DFT (r2SCAN) run on monoclinic K2CaIBr3 [Cm], uniaxially strained by +2% along [010] finished: distance from iodine to the furthest atom in its first coordination sphere = 3.106 Å, average lateral strain = -0.605 %